Computed values

With r2SCAN, we obtain for an H atom (neighbours In at 2.29 Å (which has 5 O); nearest O at 2.36 and 2.42 Å) with the most spin in its sphere at interstitial H (charge 0; as H on metal; nearest metals In at 2.3 Å, Ga at 3.1 Å, In at 3.1 Å, Zn at 3.2 Å and In at 3.2 Å) in amorphous InGaZnO4 of low density (5.24 g/cm³) (remark: a learned potential made the glass; this form is never the stable one in HSE06) a ¹H isotropic hyperfine coupling constant of 1225 MHz, a principal value of A(¹H) with the smallest magnitude of 1221 MHz, a ¹H hyperfine coupling tensor principal component (intermediate in magnitude) of 1225 MHz and a principal value of A(¹H) with the largest magnitude of 1229 MHz.